Simulation summary

[HSE] hexagonal GeO2, substitutional yttrium impurity at the germanium site next to a substitutional yttrium impurity at the germanium site (YGe–YGe) (remark: Y_Ge–Y_Ge(-2) is lower with its parts further apart; Y_Ge–Y_Ge(-2) may not be converged): net spin moment (charge -2) = 0 μB
[HSE] rhombohedral LaAlO3 (R-3c), Sr on La's site next to Sr on La's site (remark: the host may rearrange around Sr_La–Sr_La(+2)): net spin moment (charge +2) = 2 μB